Relaxed structures from a DFT study of Ta on Si's site at the 90° Shockley partial in Si (Fd-3m)

They can include metastable forms and reference structures, such as a clean host or a free molecule. Learned potentials proposed many of the starting structures, and made any amorphous part.

The defect in the dipole's cell (Si575Ta, charge +1), relaxed in r2SCAN:
576
Lattice="18.8433 -18.9121 -0.0004 21.0148 18.9121 -0.0003 0 0 15.3992" pbc="T T T"
Si 16.451 -13.001 0.042
Si 23.084 -12.994 0.044
Si 18.667 -12.21 0.036
Si 25.256 -12.16 0.038
Si 11.927 -9.865 0.027
Si 7.478 -6.662 0.047
Si 9.707 -5.793 0.044
Si 30.714 5.767 0.037
Si 32.943 6.642 0.043
Si 28.496 9.848 0.027
Si 21.753 12.21 0.034
Si 17.329 13.012 0.027
Si 23.97 12.995 0.045
Si 21.011 -16.155 0.098
Si 16.547 -15.36 0.078
Si 9.699 -3.375 0.066
Si 31.775 -2.868 0.101
Si 5.07 -2.752 0.105
Si 35.347 2.739 0.09
Si 8.653 2.9 0.128
Si 30.697 3.339 0.05
Si 4.344 3.566 0.1
Si 17.223 15.361 0.071
Si 23.873 15.355 0.086
Si 19.404 16.161 0.08
Si 37.907 -0.399 0.153
Si 2.488 0.4 0.188
Si 35.623 0.384 0.195
Si 4.746 -0.395 0.258
Si 31.283 -0.605 0.521
Si 9.098 0.621 0.531
Si 11.368 0.633 1.424
Si 29.031 -0.624 1.459
Si 15.748 -0.392 1.695
Si 26.42 -3.599 1.824
Si 13.15 -3.474 1.823
Si 19.889 -3.543 1.837
Si 28.63 -2.906 1.801
Si 15.45 -2.739 1.821
Si 22.122 -2.739 1.835
Si 22.382 -0.388 1.788
Si 18.011 0.402 1.762
Si 24.625 0.413 1.76
Si 18.284 2.754 1.819
Si 24.957 2.754 1.841
Si 11.781 2.916 1.784
Si 13.995 3.606 1.803
Si 20.522 3.552 1.833
Si 14.052 5.947 1.841
Si 15.293 -9.844 1.927
Si 21.943 -9.849 1.919
Si 28.521 -9.798 1.87
Si 17.524 -9.059 1.917
Si 24.139 -9.043 1.911
Si 30.739 -6.79 1.868
Si 17.555 -6.695 1.878
Si 24.157 -6.701 1.874
Si 13.085 -5.857 1.878
Si 19.786 -5.903 1.873
Si 26.362 -5.934 1.854
Si 27.253 3.498 1.854
Si 20.628 5.91 1.868
Si 27.331 5.871 1.89
Si 16.252 6.731 1.855
Si 22.862 6.699 1.88
Si 9.688 6.799 1.863
Si 16.266 9.084 1.883
Si 22.897 9.062 1.916
Si 11.904 9.809 1.869
Si 25.13 9.842 1.928
Si 18.472 9.86 1.91
Si 18.433 12.213 1.947
Si 17.691 -16.149 2.01
Si 19.89 -15.355 2.011
Si 13.092 -13.023 1.974
Si 19.784 -12.999 1.967
Si 15.318 -12.214 1.961
Si 21.982 -12.203 1.962
Si 10.815 -9.034 1.953
Si 10.829 -6.626 1.957
Si 32.912 -5.969 1.951
Si 6.321 -5.893 1.978
Si 32.858 -3.641 2.012
Si 6.249 -3.519 2.016
Si 34.989 -2.762 2.019
Si 8.47 -2.652 2.027
Si 31.957 2.652 2.009
Si 5.443 2.767 2.035
Si 34.178 3.519 2.002
Si 7.571 3.661 2.041
Si 7.509 5.992 1.969
Si 29.594 6.617 1.952
Si 29.612 9.025 1.952
Si 25.108 12.213 1.963
Si 20.633 13.003 1.96
Si 20.526 15.359 2
Si 22.727 16.148 2.014
Si 1.398 -0.405 2.092
Si 38.994 0.402 2.075
Si 34.609 -0.419 2.173
Si 5.816 0.42 2.204
Si 8.095 -0.312 2.389
Si 32.333 0.322 2.355
Si 12.381 -0.301 3.421
Si 28.038 0.318 3.46
Si 25.748 -0.401 3.627
Si 14.676 0.412 3.597
Si 29.647 -3.747 3.744
Si 25.417 -2.743 3.738
Si 12.028 -2.645 3.741
Si 19.076 -0.395 3.703
Si 21.328 0.412 3.719
Si 15 2.759 3.722
Si 17.22 3.557 3.747
Si 10.777 3.76 3.736
Si 18.638 -9.844 3.847
Si 25.224 -9.827 3.84
Si 14.17 -9.05 3.847
Si 20.852 -9.051 3.84
Si 27.42 -9.051 3.796
Si 14.198 -6.669 3.808
Si 20.88 -6.692 3.802
Si 27.422 -6.732 3.781
Si 29.64 -6.052 3.777
Si 16.451 -5.902 3.798
Si 23.095 -5.89 3.794
Si 16.548 -3.538 3.755
Si 23.196 -3.534 3.758
Si 18.808 -2.748 3.758
Si 28.397 2.658 3.751
Si 21.603 2.762 3.761
Si 23.862 3.553 3.77
Si 17.315 5.92 3.783
Si 23.966 5.914 3.805
Si 10.781 6.065 3.776
Si 12.999 6.746 3.775
Si 19.537 6.702 3.797
Si 26.22 6.681 3.818
Si 13.001 9.065 3.796
Si 19.566 9.059 3.831
Si 15.195 9.846 3.83
Si 21.783 9.849 3.846
Si 21.009 -16.155 3.943
Si 16.559 -15.351 3.929
Si 16.458 -12.992 3.891
Si 23.083 -12.994 3.893
Si 18.673 -12.204 3.887
Si 25.256 -12.16 3.887
Si 11.932 -9.852 3.878
Si 7.478 -6.661 3.898
Si 9.708 -5.792 3.895
Si 9.699 -3.374 3.916
Si 31.775 -2.883 3.95
Si 35.362 2.755 3.938
Si 30.726 3.385 3.899
Si 4.342 3.565 3.948
Si 30.72 5.796 3.888
Si 32.952 6.662 3.893
Si 26.254 9.059 3.853
Si 28.496 9.85 3.879
Si 15.167 12.178 3.871
Si 21.751 12.209 3.881
Si 17.342 13 3.883
Si 23.969 12.993 3.893
Si 17.247 15.351 3.932
Si 23.871 15.353 3.932
Si 19.423 16.158 3.939
Si 5.068 -2.753 3.951
Si 37.95 -0.397 4.019
Si 2.486 0.4 4.019
Si 8.651 2.897 3.978
Si 4.743 -0.396 4.097
Si 35.692 0.4 4.066
Si 31.331 -0.609 4.338
Si 9.095 0.619 4.382
Si 29.083 -0.619 5.298
Si 11.364 0.632 5.276
Si 28.648 -2.897 5.644
Si 15.749 -0.392 5.551
Si 22.43 -0.388 5.628
Si 18.012 0.404 5.622
Si 24.699 0.403 5.586
Si 11.779 2.915 5.636
Si 28.52 -9.795 5.719
Si 30.734 -6.778 5.715
Si 17.559 -6.691 5.728
Si 24.163 -6.694 5.723
Si 13.086 -5.856 5.729
Si 19.792 -5.899 5.722
Si 26.369 -5.925 5.701
Si 26.433 -3.587 5.665
Si 13.15 -3.473 5.676
Si 19.898 -3.539 5.685
Si 15.45 -2.739 5.674
Si 22.135 -2.735 5.679
Si 24.976 2.749 5.682
Si 18.284 2.756 5.672
Si 27.273 3.485 5.68
Si 13.992 3.605 5.656
Si 20.524 3.553 5.691
Si 14.052 5.946 5.698
Si 20.627 5.912 5.722
Si 27.34 5.863 5.734
Si 16.253 6.725 5.72
Si 22.862 6.699 5.736
Si 9.686 6.801 5.712
Si 11.901 9.818 5.718
Si 13.1 -13.015 5.821
Si 19.79 -12.994 5.817
Si 15.325 -12.208 5.811
Si 21.987 -12.199 5.813
Si 15.297 -9.838 5.776
Si 21.947 -9.844 5.769
Si 17.529 -9.054 5.767
Si 10.817 -9.03 5.806
Si 24.143 -9.038 5.761
Si 10.829 -6.624 5.809
Si 32.915 -5.975 5.805
Si 6.319 -5.891 5.828
Si 7.508 5.992 5.819
Si 29.599 6.622 5.805
Si 29.613 9.029 5.807
Si 16.271 9.073 5.762
Si 22.896 9.063 5.77
Si 25.129 9.844 5.783
Si 18.476 9.853 5.763
Si 18.443 12.203 5.8
Si 25.106 12.215 5.816
Si 20.641 12.999 5.813
Si 17.703 -16.144 5.86
Si 19.898 -15.349 5.862
Si 32.861 -3.647 5.858
Si 6.246 -3.517 5.866
Si 34.994 -2.766 5.866
Si 8.467 -2.651 5.877
Si 1.433 -0.403 5.941
Si 39.051 0.412 5.92
Si 31.973 2.67 5.852
Si 5.44 2.767 5.884
Si 34.194 3.529 5.852
Si 7.569 3.661 5.889
Si 20.54 15.354 5.856
Si 22.737 16.147 5.866
Si 34.641 -0.42 6.016
Si 5.805 0.419 6.052
Si 8.087 -0.312 6.238
Si 32.369 0.34 6.158
Si 12.375 -0.303 7.271
Si 28.102 0.318 7.318
Si 14.668 0.41 7.446
Si 25.8 -0.405 7.482
Si 27.424 -9.044 7.646
Si 27.427 -6.724 7.629
Si 29.643 -6.038 7.631
Si 16.453 -5.902 7.648
Si 23.101 -5.886 7.644
Si 29.651 -3.731 7.595
Si 16.554 -3.538 7.605
Si 23.203 -3.53 7.604
Si 18.817 -2.747 7.607
Si 25.426 -2.741 7.582
Si 12.025 -2.646 7.591
Si 19.102 -0.396 7.552
Si 21.372 0.405 7.567
Si 28.416 2.658 7.585
Si 14.997 2.755 7.572
Si 21.619 2.758 7.612
Si 23.885 3.539 7.62
Si 17.218 3.551 7.599
Si 10.775 3.765 7.586
Si 17.319 5.91 7.638
Si 10.78 6.072 7.627
Si 19.536 6.704 7.65
Si 12.997 6.758 7.627
Si 16.463 -12.99 7.741
Si 23.085 -12.991 7.744
Si 18.677 -12.201 7.737
Si 25.258 -12.156 7.738
Si 11.933 -9.855 7.73
Si 18.641 -9.842 7.697
Si 25.227 -9.822 7.69
Si 14.171 -9.052 7.698
Si 20.856 -9.048 7.69
Si 7.476 -6.659 7.749
Si 14.199 -6.669 7.659
Si 20.885 -6.689 7.651
Si 9.706 -5.791 7.745
Si 30.729 5.787 7.739
Si 23.973 5.904 7.656
Si 26.227 6.665 7.666
Si 32.956 6.656 7.743
Si 26.257 9.049 7.704
Si 12.997 9.082 7.65
Si 19.568 9.062 7.686
Si 15.186 9.877 7.695
Si 21.784 9.851 7.698
Si 28.495 9.852 7.729
Si 21.754 12.211 7.736
Si 17.345 12.993 7.729
Si 23.97 12.996 7.746
Si 21.012 -16.154 7.796
Si 16.569 -15.347 7.781
Si 9.696 -3.374 7.767
Si 31.791 -2.896 7.806
Si 5.07 -2.751 7.805
Si 38.003 -0.396 7.847
Si 35.375 2.753 7.784
Si 8.65 2.901 7.828
Si 30.737 3.369 7.753
Si 4.345 3.568 7.799
Si 15.15 12.222 7.753
Si 17.251 15.336 7.776
Si 23.874 15.356 7.787
Si 19.426 16.155 7.786
Si 2.486 0.401 7.884
Si 35.772 0.411 7.871
Si 4.744 -0.394 7.956
Si 31.421 -0.601 8.146
Si 9.091 0.621 8.231
Si 11.361 0.632 9.124
Si 29.179 -0.63 9.161
Si 15.747 -0.394 9.394
Si 26.437 -3.58 9.509
Si 13.149 -3.475 9.524
Si 19.904 -3.541 9.536
Si 28.649 -2.89 9.508
Si 15.45 -2.74 9.521
Si 22.146 -2.739 9.531
Si 22.462 -0.394 9.492
Si 18.01 0.401 9.46
Si 24.757 0.388 9.453
Si 24.999 2.738 9.545
Si 18.286 2.751 9.519
Si 11.777 2.915 9.485
Si 27.303 3.465 9.524
Si 13.991 3.605 9.504
Si 20.524 3.552 9.534
Si 14.051 5.945 9.544
Si 15.291 -9.851 9.626
Si 21.95 -9.843 9.62
Si 28.524 -9.779 9.571
Si 17.524 -9.062 9.617
Si 24.146 -9.034 9.611
Si 17.558 -6.696 9.577
Si 24.169 -6.69 9.573
Si 30.737 -6.744 9.577
Si 13.085 -5.857 9.579
Si 19.792 -5.902 9.572
Si 26.375 -5.917 9.55
Si 20.629 5.911 9.569
Si 27.346 5.851 9.59
Si 29.597 6.623 9.643
Si 16.253 6.724 9.567
Si 22.863 6.699 9.58
Si 9.689 6.813 9.564
Si 16.271 9.072 9.607
Si 22.897 9.062 9.618
Si 11.903 9.844 9.573
Si 25.13 9.844 9.63
Si 18.474 9.859 9.615
Si 17.704 -16.147 9.714
Si 19.9 -15.35 9.714
Si 13.089 -13.047 9.671
Si 19.79 -12.995 9.669
Si 15.318 -12.227 9.661
Si 21.987 -12.197 9.663
Si 10.817 -9.032 9.655
Si 10.829 -6.624 9.658
Si 6.32 -5.89 9.68
Si 32.893 -5.88 9.685
Si 6.247 -3.516 9.718
Si 34.993 -2.8 9.705
Si 8.468 -2.65 9.728
Si 31.988 2.559 9.678
Si 5.444 2.77 9.735
Si 34.2 3.483 9.716
Si 7.572 3.666 9.741
Si 7.512 5.999 9.669
Si 29.613 9.032 9.655
Si 18.439 12.211 9.657
Si 25.108 12.215 9.665
Si 20.638 13.002 9.665
Si 20.538 15.357 9.708
Si 22.735 16.15 9.719
Si 32.788 -3.518 9.81
Si 34.819 -0.45 9.822
Si 1.418 -0.401 9.805
Si 39.024 0.406 9.795
Si 5.81 0.422 9.906
Si 32.589 0.198 9.954
Si 8.09 -0.311 10.09
Si 12.377 -0.302 11.119
Si 28.142 0.279 11.176
Si 14.671 0.41 11.292
Si 12.026 -2.646 11.44
Si 25.812 -0.458 11.385
Si 19.086 -0.399 11.389
Si 21.345 0.407 11.395
Si 14.998 2.756 11.419
Si 17.219 3.55 11.445
Si 10.776 3.765 11.435
Si 18.636 -9.848 11.547
Si 25.239 -9.806 11.54
Si 14.166 -9.061 11.547
Si 20.851 -9.053 11.54
Si 27.436 -9.013 11.496
Si 14.195 -6.676 11.507
Si 20.881 -6.695 11.501
Si 27.448 -6.683 11.483
Si 29.663 -5.957 11.486
Si 16.45 -5.907 11.496
Si 23.098 -5.896 11.495
Si 29.706 -3.625 11.462
Si 16.55 -3.542 11.452
Si 23.201 -3.542 11.462
Si 18.812 -2.751 11.453
Si 25.437 -2.784 11.452
Si 28.417 2.621 11.464
Si 21.612 2.759 11.454
Si 23.876 3.545 11.46
Si 17.319 5.91 11.485
Si 23.97 5.908 11.5
Si 10.781 6.071 11.474
Si 19.536 6.704 11.497
Si 26.225 6.67 11.511
Si 12.997 6.754 11.472
Si 12.999 9.076 11.492
Si 19.568 9.062 11.535
Si 26.256 9.052 11.55
Si 15.186 9.873 11.533
Si 21.784 9.851 11.546
Si 21.014 -16.151 11.648
Si 16.568 -15.357 11.633
Si 16.456 -13 11.593
Si 23.091 -12.985 11.594
Si 18.671 -12.207 11.588
Si 25.264 -12.144 11.588
Si 11.927 -9.864 11.578
Si 7.477 -6.66 11.599
Si 9.707 -5.791 11.595
Si 9.698 -3.373 11.616
Si 31.653 -2.351 11.603
Si 35.379 2.727 11.642
Si 30.77 3.348 11.583
Si 4.348 3.572 11.65
Si 30.714 5.795 11.579
Si 32.953 6.64 11.591
Si 28.495 9.851 11.579
Si 15.146 12.216 11.578
Si 21.754 12.211 11.585
Si 17.337 13.005 11.587
Si 23.97 12.996 11.595
Si 17.243 15.353 11.636
Si 23.873 15.356 11.637
Si 19.422 16.157 11.641
Si 5.07 -2.75 11.655
Si 37.966 -0.4 11.738
Si 2.487 0.403 11.737
Ta 30.761 0.485 11.691
Si 8.651 2.9 11.678
Si 4.744 -0.393 11.807
Si 35.708 0.381 11.796
Si 9.095 0.621 12.081
Si 11.364 0.632 12.974
Si 15.747 -0.394 13.242
Si 29.091 -0.607 13.272
Si 22.412 -0.395 13.313
Si 18.009 0.4 13.307
Si 24.679 0.398 13.284
Si 11.779 2.916 13.333
Si 28.523 -9.783 13.415
Si 30.734 -6.757 13.403
Si 17.552 -6.702 13.427
Si 24.162 -6.697 13.427
Si 13.085 -5.859 13.427
Si 19.786 -5.907 13.421
Si 26.369 -5.929 13.412
Si 26.432 -3.595 13.4
Si 13.149 -3.476 13.373
Si 19.893 -3.546 13.382
Si 32.754 -3.459 13.445
Si 28.644 -2.9 13.391
Si 15.449 -2.741 13.37
Si 22.131 -2.743 13.379
Si 24.974 2.743 13.378
Si 18.285 2.751 13.366
Si 27.278 3.465 13.398
Si 13.992 3.605 13.352
Si 20.523 3.552 13.381
Si 14.052 5.945 13.391
Si 20.629 5.911 13.417
Si 27.338 5.85 13.427
Si 16.254 6.724 13.413
Si 22.862 6.7 13.429
Si 9.689 6.811 13.41
Si 16.271 9.072 13.448
Si 11.904 9.834 13.411
Si 13.069 -13.068 13.523
Si 19.788 -12.997 13.518
Si 15.302 -12.241 13.511
Si 21.986 -12.2 13.513
Si 15.283 -9.862 13.476
Si 21.947 -9.846 13.469
Si 17.517 -9.069 13.467
Si 10.815 -9.036 13.504
Si 24.143 -9.039 13.461
Si 10.828 -6.627 13.506
Si 6.32 -5.89 13.529
Si 32.866 -5.84 13.456
Si 34.165 3.455 13.539
Si 7.512 5.998 13.518
Si 29.594 6.609 13.506
Si 29.613 9.022 13.501
Si 22.897 9.063 13.466
Si 25.13 9.844 13.478
Si 18.474 9.86 13.463
Si 18.438 12.212 13.504
Si 25.108 12.215 13.514
Si 20.638 13.001 13.514
Si 17.702 -16.148 13.568
Si 19.897 -15.351 13.565
Si 6.248 -3.516 13.567
Si 34.956 -2.755 13.551
Si 8.469 -2.65 13.577
Si 31.92 2.563 13.555
Si 5.444 2.77 13.585
Si 7.572 3.665 13.59
Si 20.535 15.356 13.558
Si 22.733 16.149 13.569
Si 1.42 -0.403 13.657
Si 34.523 -0.428 13.682
Si 39.028 0.407 13.653
Si 32.131 0.147 13.797
Si 5.811 0.421 13.756
Si 8.092 -0.311 13.94
Si 12.379 -0.303 14.968
Si 27.895 0.333 15.08
Si 14.673 0.41 15.142
Si 19.082 -0.397 15.24
Si 25.658 -0.412 15.226
Si 21.34 0.408 15.248
Si 27.421 -9.054 15.347
Si 27.423 -6.736 15.336
Si 29.643 -6.065 15.334
Si 16.449 -5.906 15.346
Si 23.088 -5.897 15.345
Si 29.656 -3.766 15.318
Si 16.549 -3.541 15.302
Si 23.179 -3.543 15.314
Si 18.81 -2.75 15.304
Si 25.395 -2.757 15.302
Si 12.027 -2.646 15.289
Si 28.36 2.652 15.333
Si 14.999 2.756 15.269
Si 21.608 2.759 15.302
Si 17.22 3.55 15.294
Si 23.87 3.546 15.31
Si 10.778 3.766 15.284
Si 17.319 5.909 15.332
Si 23.969 5.909 15.349
Si 10.782 6.072 15.322
Si 19.537 6.703 15.346
Si 12.999 6.755 15.319
Si 12.998 9.078 15.336
Si 18.633 -9.85 15.396
Si 25.225 -9.827 15.391
Si 14.165 -9.059 15.396
Si 20.848 -9.056 15.388
Si 14.195 -6.675 15.356
Si 20.875 -6.698 15.351
Si 26.224 6.668 15.36
Si 19.568 9.061 15.382
Si 26.256 9.051 15.396
Si 15.179 9.895 15.358
Si 21.784 9.85 15.395
Si 15.133 12.248 15.379
